Task: estimate the vdW-DF3-opt1 result for L10 IrTi.
Answer: energy of formation -0.9 eV per atom